First-principles data

VHfSSe3 (space group P3m1); PBE+D3(BJ); density of states within about 0.2 eV of the Fermi level 0.309 states/eV per atom; spin polarisation near the Fermi level 61.05 %; largest spin moment on one atom 1.166 μB
WC-type tantalum(IV) carbide; DFT (LDA); density of states within about 0.2 eV of the Fermi level 0.779 states/eV per atom; mean Fermi velocity 3.868 10⁵ m/s; shear modulus (Hill average) 150.8 GPa; Young's modulus (Hill average) 391.5 GPa; energy relative to the P-62m structure -114.8 meV/atom [expt.: TaC (Fm-3m): shear modulus 221 GPa, Young's modulus 560 GPa]
tetragonal Sr2TiRuO6 (space group No. 87), on the lattice of Sr2HfRuO6; DFT-PBE; density of states within about 0.2 eV of the Fermi level 0.255 states/eV per atom; spin polarisation near the Fermi level -90.08 %; largest spin moment on one atom 1.385 μB
monoclinic Ga2Al2N3As (space group No. 8), -0.75% uniaxial strain along [001]; DFT-PBE; density of states within about 0.2 eV of the Fermi level 0.059 states/eV per atom; energy relative to the unstrained cell 0.391 meV/atom; uniaxial stress, positive in tension -1.257 GPa
rutile ruthenia, -2.4% biaxial strain in the (001) plane; DFT-r2SCAN; density of states within about 0.2 eV of the Fermi level 0.435 states/eV per atom; energy relative to the unstrained cell 18.16 meV/atom; mean in-plane stress, positive in tension -11.92 GPa
tetragonal ScTaPd6 (space group No. 123), +3% uniaxial strain along [110]; DFT-PBE (remark: doubtful); density of states within about 0.2 eV of the Fermi level 0.254 states/eV per atom
orthorhombic CoPdB (space group No. 69), on the lattice of CoNiB; DFT-PBEsol; density of states within about 0.2 eV of the Fermi level 0.611 states/eV per atom; spin polarisation near the Fermi level -8.89 %; largest spin moment on one atom 0.416 μB
MoH6 (space group Im-3m); DFT-r2SCAN (remark: doubtful); density of states within about 0.2 eV of the Fermi level 0.239 states/eV per atom
trigonal TiWS3Se (space group No. 156), +1.5% biaxial strain in the (0001) plane, other dimensions held; PBE+D3(BJ) (remark: doubtful); density of states within about 0.2 eV of the Fermi level 0.286 states/eV per atom
trigonal PdTeSe (space group No. 156), +2% biaxial strain in the (11-20) plane; DFT-r2SCAN; density of states within about 0.2 eV of the Fermi level 0.463 states/eV per atom
hexagonal TaTe2 (tantalum(IV) telluride) (space group No. 194); PBE+D3(BJ); density of states within about 0.2 eV of the Fermi level 0.936 states/eV per atom; energy relative to the C2/m structure 49.51 meV/atom
orthorhombic TiWO5 (space group No. 38), -1.5% biaxial strain in the (100) plane; vdW-DF; density of states within about 0.2 eV of the Fermi level 0.091 states/eV per atom